Computed values

According to PET-OMAD-S (machine-learned potential), Zr₂MgC (R-3m) has a compression modulus of 77 GPa.

According to PET-OMat-S (machine-learned potential), CdNi₆Ti (P4/mmm) has a compression modulus of 165 GPa.

According to PET-MAD-S 1.6 (machine-learned potential), Ba₄H₄AtCl₃ (I4mm) has a compression modulus of 16 GPa.

According to SevenNet-l3i5 (machine-learned potential), ordered Cs₀.₅Na₀.₅CdSb (P-3m1) has a compression modulus of 18 GPa.

According to HSE06 hybrid DFT, AuMg₂Ba (Cmcm) has a compression modulus of 29 GPa.

According to BEEF-vdW, Sc₂Y₂O (P4/mmm) has a compression modulus of 68 GPa.

According to SevenNet-l3i5 (machine-learned potential), Sb₃GaS₃Se₃ (R3) (remark: doubtful: it relaxed to a cell whose proportions differ from the given one's by over 8%) has a compression modulus of 18 GPa.

According to DFT (PBEsol), Ga₆SbAs₅ (Cm) has a compression modulus of 61 GPa.

At the PET-OMAD-S (machine-learned potential) level, HfGeS (P4/nmm) shows a compression modulus of 132 GPa.

According to PET-MAD-S 1.6 (machine-learned potential), LuLaS₂F₂ (C2/m) has a compression modulus of 94 GPa.

At the MACE-MPA-0 (machine-learned potential) level, YCuAg (C2/m) shows a compression modulus of 75 GPa.

According to PET-OMAD-S (machine-learned potential), Ca₂LiNTe (P4/mmm) has a compression modulus of 56 GPa.

According to PET-OMAD-S (machine-learned potential), ZnPtLa (P-6m2) (remark: doubtful: it relaxed to a cell whose proportions differ from the given one's by over 8%) has a compression modulus of 80 GPa.

According to MACE-MPA-0 (machine-learned potential), AuPdLaCa (F-43m) has a compression modulus of 57 GPa.

At the HSE06 hybrid DFT level, Zr2BC (Amm2) shows a compression modulus of 205 GPa.

At the EAM (force field) level, AlCu₂Pt (I-4m2) shows a compression modulus of 128 GPa.

At the PET-OMAD-S (machine-learned potential) level, Au₂Ag₃Ca (Imm2) shows a compression modulus of 96 GPa.

According to HSE06 hybrid DFT, RuNi2Cu (P-6m2) has a compression modulus of 206 GPa.

According to PET-OMat-S (machine-learned potential), SnAuNi₃Ag (R3m) has a compression modulus of 110 GPa.

At the DFT (PBEsol) level, TiLuGe₄ (Amm2) (remark: doubtful: it relaxed to a cell whose proportions differ from the given one's by over 8%) shows a compression modulus of 99 GPa.

At the PET-OMat-S+D3(BJ) (machine-learned potential) level, TiSHI (R3m) shows a compression modulus of 56 GPa.

At the DFT (PBEsol) level, ordered MgGe₀.₅Si₀.₅As₂ (I-42m) shows a compression modulus of 59 GPa.

According to PBEsol+D3, PbSrNa₂I₆ (R3) has a compression modulus of 18 GPa.

At the DFT (PBEsol) level, Zr5V (C2/m) shows a compression modulus of 100 GPa.